DFT results

When Al3BSb4 (R3m, rhombohedral) is calculated with r2SCAN+rVV10, the density of states within about 0.2 eV of the Fermi energy is 0.029 states/eV per atom.